compound & system & method & remark & I–Ti bond length [Å] & hydrogen-bond distance to the H of the donor O–H group [Å] & z coordinate relative to the highest non-hydrogen atom of the slab without adsorbate [Å] \\
\hline
amorphous SiO2 with 4.1 OH per nm² & I atom (bonded to Ti; accepting an H bond from O; one of 2 alike) of intact adsorbed TiI4, coverage 0.69 per nm² & r2SCAN+rVV10 & one small patch, and a learned potential made the glass; the surface is metastable, as it has a lower form & 2.64 & 2.67 & 2.6 \\